DFT results

* triclinic Al3Ga4Sb7 (space group P1), neutral v_Al (site 1 of 2), vs. pure elements, 28 atoms/cell: PBEsol defect formation enthalpy ΔH_f 2.14 eV
* tetragonal CaLiN (space group P4_2/mmc), neutral H_i, vs. pure elements, 24 atoms/cell: r²SCAN defect formation enthalpy ΔH_f 0.69 eV
* rhombohedral LaSbTeY (space group R3m), neutral v_Y, vs. pure elements, 28 atoms/cell: PBEsol defect formation enthalpy ΔH_f 2.60 eV
* tetragonal Cu2LaO4 (space group I4_1/a), neutral v_O, vs. pure elements, 28 atoms/cell: HSE06 (remark: doubtful: it includes the strain energy of another functional's geometry) defect formation enthalpy ΔH_f 1.28 eV
* rhombohedral AgRb5Sb2 (space group R-3m), neutral v_Ag, vs. pure elements, 32 atoms/cell: HSE06 (remark: doubtful: it includes the strain energy of another functional's geometry) defect formation enthalpy ΔH_f 1.27 eV
* rhombohedral ordered Hf0.5Zr0.5Ge (space group R-3m), neutral v_Hf, vs. pure elements, 52 atoms/cell: PET-MAD-S 1.6 (machine-learned potential) defect formation enthalpy ΔH_f 3.19 eV
* trigonal HgS6Zn5 (space group P3m1), neutral v_Zn (site 1 of 5), vs. pure elements, 36 atoms/cell: r2SCAN+SOC defect formation enthalpy ΔH_f 4.54 eV
* tetragonal Al5Ru (space group I4/mcm), neutral v_Al (2-fold site), 24-atom host supercell, Ru-rich regime: PET-MAD-S 1.6 (machine-learned potential) defect formation enthalpy ΔH_f 2.27 eV
* tetragonal In5IrZr (space group P4/mmm), neutral v_In (12-fold site), vs. pure elements, 28 atoms/cell: HSE06 (remark: doubtful: it includes the strain energy of another functional's geometry) defect formation enthalpy ΔH_f 0.45 eV
* orthorhombic MgPb2Se5Sn2 (space group Imm2), neutral v_Se (next to 4 Pb and 2 Sn), vs. pure elements, 30 atoms/cell: r²SCAN defect formation enthalpy ΔH_f 2.24 eV
* orthorhombic Cu9NiPt2 (space group Cmmm), neutral Ni_Cu (site 2 of 4), vs. pure elements, 24 atoms/cell: PET-OMat-S (machine-learned potential) defect formation enthalpy ΔH_f 0.23 eV
* triclinic Cu7NiZn4 (space group P-1), neutral v_Cu (next to 6 Cu and 6 Zn), vs. pure elements, 24 atoms/cell: BEEF-vdW (remark: doubtful: it includes the strain energy of another functional's geometry) defect formation enthalpy ΔH_f 0.45 eV
* Ge2Si5C5Sn2 (space group R3m), neutral Cu interstitial, 42-atom cell, from the pure elements: LDA (remark: doubtful: it includes the strain energy of another functional's geometry) defect formation enthalpy ΔH_f 1.44 eV
* tetragonal ordered W0.5Mo1.5N (space group P-4m2), neutral N_i, vs. pure elements, 24 atoms/cell: r²SCAN defect formation enthalpy ΔH_f -0.47 eV
* tetragonal Hf2MgPd9 (space group P4/mmm), neutral Pd_Hf, vs. pure elements, 24 atoms/cell: SCAN+rVV10 (remark: doubtful: it includes the strain energy of another functional's geometry) defect formation enthalpy ΔH_f 4.22 eV
* monoclinic Ag2Ba8PtRh (space group P2/m), neutral Rh_i, vs. pure elements, 24 atoms/cell: vdW-DF-C09 (remark: doubtful: it includes the strain energy of another functional's geometry) defect formation enthalpy ΔH_f 0.47 eV